{"compound": "La-Ni-Sn compound LaNi4Sn", "space_group": "Cmmm", "method": "r2SCAN", "theoretical band gap with SOC [eV]": 0.00}
{"compound": "Ti2CoGe2", "space_group": "C2/m", "method": "r2SCAN", "worst-axis ρ0λ [×10⁻¹⁶ Ω m²]": 34.0}
{"compound": "PdPtZnGa", "space_group": "F-43m", "method": "r2SCAN", "calculated density [g/cm3]": 12.7}
{"compound": "potassium tantalum sulfide (K3TaS4)", "space_group": "Pnma", "method": "r²SCAN+SOC", "spin-splitting energy ΔE (VB) [meV]": 0.00, "valence-band spin-splitting constant [eV Å]": 0.00, "conduction band spin-splitting energy [meV]": 0.00, "linear spin-splitting coefficient of the conduction band [eV Å]": 0.00}
{"compound": "Y2O2S", "space_group": "Immm", "method": "r²SCAN shifted to the HSE06 gap", "direct absorption onset at α = 1 μm⁻¹ [eV]": 4.79, "theoretical absorption threshold measured from the band-gap energy [eV]": 0.66, "direct absorption onset at α = 10 μm⁻¹ [eV]": 5.08, "direct absorption coefficient at 589 nm [per μm]": 0.00, "ideal solar cell efficiency η (thickness L = 0.5 μm, direct absorption) [%]": 0.0}
{"compound": "C19H14N4OS", "space_group": "P-1", "method": "r²SCAN+rVV10", "formation energy per atom [eV/atom]": 0.00}
{"compound": "Sc5IrGa4", "space_group": "P4/mmm", "method": "r2SCAN", "Sc 3d partial density of states at the Fermi level per eV per Sc atom": 0.50, "Ir 5d partial density of states at the Fermi level per eV per Ir atom": 0.78, "Ga 4s partial density of states at the Fermi level per eV per Ga atom": 0.043, "Ga 4p partial density of states at the Fermi level per eV per Ga atom": 0.16}
{"compound": "lanthanum rhodium palladium silicide (LaRhPdSi2)", "space_group": "I-4m2", "method": "r2SCAN", "atomic volume [Å3/atom]": 17.8}
{"compound": "Ti-Rh-Cu compound Ti2RhCu", "space_group": "I4/mmm", "method": "r2SCAN", "atomic volume [Å3/atom]": 14.5}
{"compound": "copper cobalt hafnium sulfide (CuCoHfS4)", "space_group": "Imma", "method": "r2SCAN", "elastic tensor component C44 [GPa]": 49.2, "elastic tensor component C55 [GPa]": 40.0, "elastic tensor component C66 [GPa]": 35.4}
{"compound": "hafnium manganese antimonide (HfMnSb2)", "space_group": "P-3m1", "method": "r2SCAN", "Mn spin moment magnitude (with SOC) [Bohr magnetons]": 4.07, "net spin moment with SOC [μB per formula unit]": 4.27}
{"compound": "Rb2UPu2Se6", "space_group": "C2/m", "method": "r²SCAN+rVV10", "U local moment [Bohr magnetons]": 2.03, "Pu local moment [Bohr magnetons]": 4.82}
{"compound": "CsBa2SnS4", "space_group": "Cmcm", "method": "r²SCAN+rVV10", "n(Sn 5p) per atom summed over filled states": 2.1, "n(S 3p) per atom summed over filled states": 5.1, "centroid of the occupied S 3p PDOS (EF = 0) [eV]": -2.77}
{"compound": "Zr-Mn compound Zr2Mn17", "space_group": "Cm", "method": "r2SCAN", "formation energy per atom [eV/atom]": 0.03}
{"compound": "lithium strontium cadmium chloride (Li2SrCdCl6)", "space_group": "C2/c", "method": "HSE06", "theoretical bandgap energy [eV]": 5.55}
{"compound": "manganese rhodium sulfide (Mn2RhS4)", "space_group": "P4122", "method": "r2SCAN", "nearest-neighbour Mn–S distance [Å]": 2.36, "nearest-neighbour Rh–S distance [Å]": 2.37}
{"compound": "beta-FeTiH", "space_group": "Pmma", "method": "r2SCAN", "ε′(633 nm)": 6.6, "optical dielectric constant (imaginary part, 633 nm)": 16}
{"compound": "Sr2BrClF2", "space_group": "P4mm", "method": "r2SCAN", "ΔE_hull [meV/atom]": 6, "cohesive energy per atom [eV/atom]": 4.82, "calculated density [g/cm3]": 4.34}
{"compound": "Mg-Ag-Zn compound MgAgZn2", "space_group": "Pmmn", "method": "r2SCAN", "CIE 1976 lightness": 89, "CIELAB a* (+ red, − green)": -2, "CIE 1976 b* coordinate": -3, "colour coordinate C* (CIELAB)": 4}
{"compound": "ordered BiTe0.5S2.5", "space_group": "Cmcm", "method": "r²SCAN+rVV10", "a-axis hole effective mass [m₀]": 0.22, "m*h,∥c [m₀]": 1.9, "hole effective mass along b [m₀]": 2.2}
{"compound": "Zn4Ga4Sn", "space_group": "C2/m", "method": "r2SCAN", "ε′(633 nm)": -36, "optical dielectric constant (imaginary part, 633 nm)": 28}
{"compound": "radium cobalt rhenium oxide (Ra2CoReO6)", "space_group": "Fm-3m", "method": "r²SCAN+U", "EFG tensor eigenvalue Vzz for O [×10²¹ V/m²]": 4.93, "EFG asymmetry parameter η at the O site": 0.34, "absolute value of eQV_zz/h at the oxygen nucleus [MHz]": 3.05, "position of the highest-frequency peak in the oxygen NQR spectrum [MHz]": 0.895}
{"compound": "Au-Pd-Ga compound Au2PdGa", "space_group": "P4/mmm", "method": "r2SCAN", "imaginary part of the dielectric constant due to interband transitions at 3 eV": 16, "imaginary part of the dielectric constant due to interband transitions at 5 eV": 6.6}
{"compound": "Sc8PSe4S3", "space_group": "R-3m", "method": "r2SCAN", "modulus of elasticity in shear [GPa]": 54.6, "Young's modulus [GPa]": 137, "Poisson's ratio σ": 0.26, "calculated density [g/cm3]": 4.34, "K [GPa]": 94.2, "universal anisotropy": 0.96}
{"compound": "Zr-Pt-Cu compound ZrPt6Cu5", "space_group": "Cmmm", "method": "r2SCAN", "average Bader charge of Zr [e]": 1.91, "average Bader charge of Pt [e]": -0.59, "average Bader charge of Cu [e]": 0.33}
{"compound": "TlCsSiF6", "space_group": "P312", "method": "r2SCAN", "EFG tensor eigenvalue Vzz for Cs [×10²¹ V/m²]": 0.88, "EFG asymmetry parameter η at the Cs site": 0.00, "absolute value of eQV_zz/h at the cesium nucleus [MHz]": 0.073, "position of the highest-frequency peak in the cesium NQR spectrum [MHz]": 0.016, "EFG tensor eigenvalue Vzz for Tl [×10²¹ V/m²]": 12.9, "EFG asymmetry parameter η at the Tl site": 0.00}
{"compound": "Ti2Fe2IrPtAl2", "space_group": "P-4m2", "method": "r2SCAN", "remark": "metallic, and in good metals electrons carry most of the heat", "B/G": 1.83, "longitudinal acoustic velocity [km s⁻¹]": 5.68, "sound velocity vT (shear mode) [km s⁻¹]": 3.19, "mean acoustic wave velocity [km s⁻¹]": 3.55, "Debye temperature [K]": 444, "minimal lattice thermal conductivity (k_min) [W/(m·K)]": 1.2}
{"compound": "Fe2P3S", "space_group": "Pm", "method": "r2SCAN", "theoretical bandgap energy [eV]": 0.00}
{"compound": "lithium beryllium hydride (LiBeH3)", "space_group": "P-1", "method": "r2SCAN", "formation energy per atom [eV/atom]": -0.28}
{"compound": "Ba-Zn-Ga compound Ba4ZnGa", "space_group": "P4/mmm", "method": "r²SCAN+rVV10", "bare intraband plasma frequency ħω_p [eV]": 2.89, "lowest principal unscreened plasma frequency [eV]": 1.35, "energy of the lowest plasmon mode [eV]": 8.34, "−ε′/ε″ (633 nm)": 0.39, "solar absorptance αs (opaque) [%]": 43, "daylight transmission at 10 nm thickness [%]": 44}
{"compound": "Ba-Ir-Zn compound Ba3Ir2Zn7", "space_group": "I4/mmm", "method": "r2SCAN", "average Bader charge of Ba [e]": 1.28, "average Bader charge of Ir [e]": -1.42, "average Bader charge of Zn [e]": -0.14}
{"compound": "Cr3O8", "space_group": "C2/m", "method": "r²SCAN+U+rVV10", "bulk modulus B [GPa]": 37}